{"formula": "Ti4CuAg5", "sg": "Amm2", "xc": "PET-OMat-S (machine-learned potential)", "highest zone-center phonon frequency of the computed cell [1/cm]": 219.4}